r2SCAN with a full core hole gives an O atom (neighbours Zn at 2.05 Å (which has 5 O), In at 2.13 Å (6 O), In at 2.15 Å (6 O), In at 2.17 Å (6 O)) in amorphous In-Zn oxide (In:Zn = 2:1) (defect-free, quenched sample 3, 1 eV broadening, energy scale calibrated to ZnO's measured peak) (remark: not checked against measurements; a learned potential made the glass) a maximum cross-section σ_max of the 1st of 2 O K-edge absorption peaks of 0.87 Mb and a X-ray absorption cross-section σ at the 2nd of 2 O K-edge peaks of 0.82 Mb.

r2SCAN with half a core hole gives the mean spectrum of 8 random O atoms in amorphous phase of InGaZnO₄ (3 K/ps quench) (defect-free, quenched sample 8, 1 eV broadening, energy scale calibrated to ZnO's measured peak) (remark: not checked against measurements; a learned potential made the glass) a maximum cross-section σ_max of the 1st of 2 O K-edge absorption peaks of 0.99 Mb and a X-ray absorption cross-section σ at the 2nd of 2 O K-edge peaks of 0.90 Mb.

r2SCAN with a full core hole gives an O atom (neighbours Zn at 1.90 Å (which has 4 O), In at 2.10 Å (5 O), In at 2.12 Å (6 O)) in non-crystalline In-Zn oxide of metal composition In:Zn = 1:3 (defect-free, quenched sample 5, 1 eV broadening, energy scale calibrated to ZnO's measured peak) (remark: not checked against measurements; a learned potential made the glass) a maximum cross-section σ_max of the 1st of 3 O K-edge absorption peaks of 0.87 Mb, a X-ray absorption cross-section σ at the 2nd of 3 O K-edge peaks of 0.84 Mb and a σ_peak (O K-edge XAS, peak 3 of 3) of 0.51 Mb.

LAK with a full core hole on r2SCAN geometries gives an O atom (neighbours Ga at 1.87 Å (which has 4 O), Ga at 1.88 Å (4 O), In at 2.15 Å (5 O); 1.97 Å from the defect) at an O vacancy (charge 0; the missing O was bonded to 3 In and 1 Ga; nearest metals In at 1.7 Å, In at 2.0 Å, Ga at 2.2 Å, In at 2.7 Å and Ga at 3.3 Å) in amorphous In-Ga oxide (In:Ga = 2:1) (1 eV broadening, energy scale calibrated to ZnO's measured peak) (remark: not checked against measurements; a learned potential made the glass; includes a lasting rearrangement of the glass) a maximum cross-section σ_max of the 1st of 2 O K-edge absorption peaks of 1.44 Mb and a X-ray absorption cross-section σ at the 2nd of 2 O K-edge peaks of 0.57 Mb.

r2SCAN with a full core hole predicts that an O atom (neighbours In at 2.10 Å (which has 5 O), In at 2.15 Å (5 O), In at 2.21 Å (5 O), In at 2.52 Å (6 O); 2.56 Å from the defect) at an O vacancy (charge 0; the missing O was bonded to 3 In; nearest metals In at 1.5 Å, In at 2.1 Å, In at 2.5 Å, Zn at 2.8 Å and Zn at 3.3 Å) in amorphous In-Ga-Zn-O (In:Ga:Zn = 4:2:3) (1 eV broadening, energy scale calibrated to ZnO's measured peak) (remark: not checked against measurements; a learned potential made the glass) has a maximum cross-section σ_max of the 1st of 4 O K-edge absorption peaks of 0.68 Mb, a X-ray absorption cross-section σ at the 2nd of 4 O K-edge peaks of 0.68 Mb, a σ_peak (O K-edge XAS, peak 3 of 4) of 0.62 Mb and an absolute height of the 4th of 4 oxygen K-edge XAS peaks of 0.43 Mb.

r2SCAN with half a core hole predicts that an O atom (neighbours Ga at 1.87 Å (which has 4 O), Zn at 1.96 Å (4 O), Zn at 2.03 Å (4 O), Zn at 2.04 Å (4 O)) in amorphous In-Ga-Zn-O (In:Ga:Zn = 1:3:6) (defect-free, quenched sample 7, 1 eV broadening, energy scale calibrated to ZnO's measured peak) (remark: not checked against measurements; a learned potential made the glass) has a maximum cross-section σ_max of the 1st of 3 O K-edge absorption peaks of 1.39 Mb, a X-ray absorption cross-section σ at the 2nd of 3 O K-edge peaks of 0.63 Mb and a σ_peak (O K-edge XAS, peak 3 of 3) of 0.49 Mb.

LAK with a full core hole on r2SCAN geometries gives an O atom (neighbours Ga at 1.86 Å (which has 4 O), Ga at 1.88 Å (4 O), Zn at 1.95 Å (4 O); 2.94 Å from the defect) at an O vacancy (charge +2; the missing O was bonded to 2 Ga and 1 Zn; nearest metals Ga at 2.3 Å, Ga at 2.5 Å, Ga at 2.6 Å, Zn at 3.1 Å and Ga at 3.4 Å) in non-crystalline Ga-Zn oxide of metal composition Ga:Zn = 2:1 (1 eV broadening, energy scale calibrated to ZnO's measured peak) (remark: not checked against measurements; a learned potential made the glass) a maximum cross-section σ_max of the 1st of 3 O K-edge absorption peaks of 0.98 Mb, a X-ray absorption cross-section σ at the 2nd of 3 O K-edge peaks of 0.80 Mb and a σ_peak (O K-edge XAS, peak 3 of 3) of 0.97 Mb.

LAK with a full core hole on r2SCAN geometries gives an O atom (neighbours Ga at 1.92 Å (which has 4 O), Ga at 1.94 Å (4 O), Ga at 2.02 Å (4 O), Zn at 2.05 Å (4 O); 3.96 Å from the defect) at an O vacancy (charge +2; the missing O was bonded to 2 Ga and 1 Zn; nearest metals Ga at 2.0 Å, Ga at 2.1 Å, Zn at 2.5 Å, Ga at 3.3 Å and Ga at 3.4 Å) in non-crystalline Ga-Zn oxide of metal composition Ga:Zn = 1:1 (1 eV broadening, energy scale calibrated to ZnO's measured peak) (remark: not checked against measurements; a learned potential made the glass) an O K-edge XAS cross section at the maximum of the sole peak of 1.41 Mb.

LAK with a full core hole on r2SCAN geometries predicts that an O atom (neighbours Ga at 1.88 Å (which has 5 O), Ga at 2.01 Å (5 O), In at 2.23 Å (5 O), In at 2.65 Å (6 O)) in non-crystalline In-Ga oxide of metal composition In:Ga = 1:5 (defect-free, quenched sample 5, 1 eV broadening, energy scale calibrated to ZnO's measured peak) (remark: not checked against measurements; a learned potential made the glass) has a maximum cross-section σ_max of the 1st of 3 O K-edge absorption peaks of 1.10 Mb, a X-ray absorption cross-section σ at the 2nd of 3 O K-edge peaks of 0.76 Mb and a σ_peak (O K-edge XAS, peak 3 of 3) of 0.70 Mb.

r2SCAN with a full core hole gives the mean spectrum of 8 random O atoms in non-crystalline Ga-Zn oxide of metal composition Ga:Zn = 1:5 (defect-free, quenched sample 7, 1 eV broadening, energy scale calibrated to ZnO's measured peak) (remark: not checked against measurements; a learned potential made the glass) a maximum cross-section σ_max of the 1st of 2 O K-edge absorption peaks of 0.88 Mb and a X-ray absorption cross-section σ at the 2nd of 2 O K-edge peaks of 0.92 Mb.

r2SCAN with half a core hole predicts that an O atom (neighbours Ga at 1.89 Å (which has 4 O), In at 2.19 Å (5 O), In at 2.20 Å (5 O), In at 2.51 Å (6 O)) in amorphous In-Ga-Zn oxide (In:Ga:Zn = 10:1:1) (defect-free, quenched sample 5, 1 eV broadening, energy scale calibrated to ZnO's measured peak) (remark: not checked against measurements; a learned potential made the glass) has a maximum cross-section σ_max of the 1st of 3 O K-edge absorption peaks of 0.88 Mb, a X-ray absorption cross-section σ at the 2nd of 3 O K-edge peaks of 1.12 Mb and a σ_peak (O K-edge XAS, peak 3 of 3) of 1.14 Mb.

r2SCAN with half a core hole predicts that an O atom (neighbours Zn at 1.89 Å (which has 4 O), In at 2.03 Å (5 O), In at 2.17 Å (6 O)) in amorphous In-Ga-Zn-O (In:Ga:Zn = 2:2:1) (defect-free, quenched sample 6, 1 eV broadening, energy scale calibrated to ZnO's measured peak) (remark: not checked against measurements; a learned potential made the glass) has a maximum cross-section σ_max of the 1st of 2 O K-edge absorption peaks of 0.83 Mb and a X-ray absorption cross-section σ at the 2nd of 2 O K-edge peaks of 1.21 Mb.

LAK with a full core hole on r2SCAN geometries gives an O atom (of a hydroxyl; neighbours In at 2.18 Å (which has 6 O), In at 2.21 Å (6 O), In at 2.44 Å (6 O); H at 0.994 Å; 0.99 Å from the defect) at interstitial H (charge +1; as a hydroxyl; nearest metals Zn at 2.2 Å, In at 2.4 Å, In at 2.6 Å, Ga at 2.6 Å and In at 2.9 Å) in amorphous In-Ga-Zn-O (In:Ga:Zn = 3:1:1) (1 eV broadening, energy scale calibrated to ZnO's measured peak) (remark: not checked against measurements; a learned potential made the glass) a maximum cross-section σ_max of the 1st of 3 O K-edge absorption peaks of 0.86 Mb, a X-ray absorption cross-section σ at the 2nd of 3 O K-edge peaks of 1.21 Mb and a σ_peak (O K-edge XAS, peak 3 of 3) of 0.41 Mb.

r2SCAN with half a core hole predicts that an O atom (neighbours Zn at 1.99 Å (which has 5 O), In at 2.18 Å (5 O), In at 2.24 Å (5 O), In at 2.26 Å (6 O)) in amorphous In-Ga-Zn-O (In:Ga:Zn = 2:1:2) (defect-free, quenched sample 6, 1 eV broadening, energy scale calibrated to ZnO's measured peak) (remark: not checked against measurements; a learned potential made the glass) has a maximum cross-section σ_max of the 1st of 3 O K-edge absorption peaks of 1.20 Mb, a X-ray absorption cross-section σ at the 2nd of 3 O K-edge peaks of 0.84 Mb and a σ_peak (O K-edge XAS, peak 3 of 3) of 0.45 Mb.

LAK with a full core hole on r2SCAN geometries gives an O atom (neighbours Ga at 1.82 Å (which has 4 O), Ga at 1.94 Å (5 O), Ga at 1.96 Å (5 O); 2.17 Å from the defect) at an O vacancy (charge +2; the missing O was bonded to 2 In and 1 Ga; nearest metals Ga at 2.1 Å, In at 2.2 Å, In at 2.4 Å, Ga at 2.9 Å and Ga at 3.4 Å) in non-crystalline In-Ga oxide of metal composition In:Ga = 1:2 (1 eV broadening, energy scale calibrated to ZnO's measured peak) (remark: not checked against measurements; a learned potential made the glass) a maximum cross-section σ_max of the 1st of 3 O K-edge absorption peaks of 1.31 Mb, a X-ray absorption cross-section σ at the 2nd of 3 O K-edge peaks of 0.55 Mb and a σ_peak (O K-edge XAS, peak 3 of 3) of 0.42 Mb.

LAK with a full core hole on r2SCAN geometries gives an O atom (neighbours Ga at 1.91 Å (which has 4 O), Ga at 1.94 Å (4 O), Zn at 1.95 Å (4 O)) in amorphous In-Ga-Zn oxide (In:Ga:Zn = 1:1:2) (defect-free, quenched sample 6, 1 eV broadening, energy scale calibrated to ZnO's measured peak) (remark: not checked against measurements; a learned potential made the glass) a maximum cross-section σ_max of the 1st of 2 O K-edge absorption peaks of 1.18 Mb and a X-ray absorption cross-section σ at the 2nd of 2 O K-edge peaks of 0.48 Mb.

r2SCAN with half a core hole predicts that an O atom (neighbours Zn at 1.94 Å (which has 4 O), Zn at 2.08 Å (5 O), In at 2.12 Å (6 O)) in amorphous In-Ga-Zn-O (In:Ga:Zn = 5:1:6) (defect-free, quenched sample 7, 1 eV broadening, energy scale calibrated to ZnO's measured peak) (remark: not checked against measurements; a learned potential made the glass) has a maximum cross-section σ_max of the 1st of 5 O K-edge absorption peaks of 1.25 Mb, a X-ray absorption cross-section σ at the 2nd of 5 O K-edge peaks of 0.82 Mb, a σ_peak (O K-edge XAS, peak 3 of 5) of 0.79 Mb, an absolute height of the 4th of 5 oxygen K-edge XAS peaks of 0.45 Mb and an absolute height of the 5th of 5 oxygen K-edge XAS peaks of 0.46 Mb.

LAK with a full core hole on r2SCAN geometries gives an O atom (neighbours Ga at 1.86 Å (which has 4 O), Ga at 1.86 Å (4 O), Ga at 1.97 Å (4 O); 2.4 Å from the defect) at an O vacancy (charge 0; the missing O was bonded to 3 Ga; nearest metals Ga at 1.4 Å, Ga at 1.6 Å, Ga at 2.0 Å, Ga at 2.8 Å and Zn at 3.1 Å) in amorphous Ga-Zn oxide (Ga:Zn = 5:1) (1 eV broadening, energy scale calibrated to ZnO's measured peak) (remark: not checked against measurements; a learned potential made the glass) a maximum cross-section σ_max of the 1st of 3 O K-edge absorption peaks of 1.30 Mb, a X-ray absorption cross-section σ at the 2nd of 3 O K-edge peaks of 1.03 Mb and a σ_peak (O K-edge XAS, peak 3 of 3) of 0.43 Mb.

LAK with a full core hole on r2SCAN geometries gives an O atom (neighbours Zn at 1.94 Å (which has 4 O), Zn at 2.04 Å (4 O), Zn at 2.05 Å (5 O), In at 2.06 Å (5 O)) in non-crystalline In-Zn oxide of metal composition In:Zn = 1:5 (defect-free, quenched sample 4, 1 eV broadening, energy scale calibrated to ZnO's measured peak) (remark: not checked against measurements; a learned potential made the glass) a maximum cross-section σ_max of the 1st of 2 O K-edge absorption peaks of 1.02 Mb and a X-ray absorption cross-section σ at the 2nd of 2 O K-edge peaks of 0.66 Mb.

LAK with a full core hole on r2SCAN geometries gives an O atom (neighbours Ga at 1.86 Å (which has 5 O), Ga at 1.86 Å (4 O), Ga at 1.89 Å (5 O)) in Ga₂O₃ with an amorphous structure (defect-free, quenched sample 8, 1 eV broadening, energy scale calibrated to ZnO's measured peak) (remark: not checked against measurements; a learned potential made the glass) a maximum cross-section σ_max of the 1st of 3 O K-edge absorption peaks of 1.18 Mb, a X-ray absorption cross-section σ at the 2nd of 3 O K-edge peaks of 0.98 Mb and a σ_peak (O K-edge XAS, peak 3 of 3) of 0.80 Mb.

r2SCAN with a full core hole predicts that an O atom (neighbours Ga at 1.88 Å (which has 5 O), Zn at 2.08 Å (4 O), Zn at 2.10 Å (5 O), In at 2.15 Å (5 O)) in amorphous In-Ga-Zn-O (In:Ga:Zn = 2:1:1) (defect-free, quenched sample 7, 1 eV broadening, energy scale calibrated to ZnO's measured peak) (remark: not checked against measurements; a learned potential made the glass) has a maximum cross-section σ_max of the 1st of 3 O K-edge absorption peaks of 1.02 Mb, a X-ray absorption cross-section σ at the 2nd of 3 O K-edge peaks of 0.81 Mb and a σ_peak (O K-edge XAS, peak 3 of 3) of 0.57 Mb.

r2SCAN with half a core hole predicts that an O atom (of a hydroxyl; neighbours Ga at 1.83 Å (which has 4 O), In at 2.16 Å (6 O), In at 2.26 Å (7 O); H at 1.110 Å; 1.11 Å from the defect) at interstitial H (charge +1; as a hydroxyl; nearest metals Ga at 2.4 Å, Ga at 2.5 Å, In at 2.6 Å, In at 2.6 Å and In at 2.7 Å) in amorphous In-Ga oxide (In:Ga = 1:1) (1 eV broadening, energy scale calibrated to ZnO's measured peak) (remark: not checked against measurements; a learned potential made the glass) has a maximum cross-section σ_max of the 1st of 3 O K-edge absorption peaks of 0.96 Mb, a X-ray absorption cross-section σ at the 2nd of 3 O K-edge peaks of 0.74 Mb and a σ_peak (O K-edge XAS, peak 3 of 3) of 1.39 Mb.

LAK with a full core hole on r2SCAN geometries gives an O atom (of a hydroxyl; neighbours Ga at 1.91 Å (which has 5 O), Zn at 2.07 Å (5 O); H at 0.971 Å; 0.97 Å from the defect) at interstitial H (charge +1; as a hydroxyl; nearest metals Ga at 2.3 Å, Ga at 2.4 Å, Zn at 2.5 Å, Zn at 2.9 Å and Ga at 3.1 Å) in amorphous In-Ga-Zn oxide (In:Ga:Zn = 1:3:2) (1 eV broadening, energy scale calibrated to ZnO's measured peak) (remark: not checked against measurements; a learned potential made the glass; includes a lasting rearrangement of the glass) a maximum cross-section σ_max of the 1st of 3 O K-edge absorption peaks of 1.57 Mb, a X-ray absorption cross-section σ at the 2nd of 3 O K-edge peaks of 0.80 Mb and a σ_peak (O K-edge XAS, peak 3 of 3) of 0.79 Mb.

r2SCAN with a full core hole gives an O atom (neighbours Ga at 1.85 Å (which has 4 O), Zn at 1.92 Å (5 O), In at 2.39 Å (5 O), In at 2.43 Å (6 O)) in amorphous In-Ga-Zn-O (In:Ga:Zn = 3:2:1) (defect-free, quenched sample 8, 1 eV broadening, energy scale calibrated to ZnO's measured peak) (remark: not checked against measurements; a learned potential made the glass) a maximum cross-section σ_max of the 1st of 3 O K-edge absorption peaks of 0.83 Mb, a X-ray absorption cross-section σ at the 2nd of 3 O K-edge peaks of 0.86 Mb and a σ_peak (O K-edge XAS, peak 3 of 3) of 0.83 Mb.